Simulation summary

With r²SCAN, we obtain for the (100) surface of NiIrP6 [Pmmn] a workfunction of 5.28 eV.
With r²SCAN, we obtain for the (01-13) surface of RhPd5 [P-3m1] a workfunction of 5.01 eV.
Calculations on the (100) surface of CoGeAs [P21/c] with r²SCAN yield a workfunction of 4.40 eV.
With r²SCAN, we obtain for the (201) surface of Pt3GeO8 [C2/m] a workfunction of 6.97 eV.
With r²SCAN, we obtain for the (110) surface of Ba2ZnTaO6 [Fm-3m] a workfunction of 6.07 eV.
Calculations on the (110) surface of Sr2Cu2Al [Immm] with r²SCAN yield a workfunction of 2.22 eV.
With r²SCAN, we obtain for the (201) surface of Ti4NbOs [C2/m] a workfunction of 3.75 eV.
With r²SCAN, we obtain for the (30-1) surface of Sc3C2 [C2/m] a workfunction of 3.47 eV.
Calculations on the (100) surface of LiLa4Te5 [I4] with r²SCAN+rVV10 yield a workfunction of 2.97 eV.
With r²SCAN, we obtain for the (10-3) surface of IrPt3Ge4 [P21/m] a workfunction of 4.97 eV.
With r²SCAN+rVV10, we obtain for the (11-20) surface of Mg4Ge2Te3 [P63/mmc] a workfunction of 4.45 eV.
With r²SCAN, we obtain for the (001) surface of HfTaOsSn [P4/nmm] a workfunction of 5.08 eV.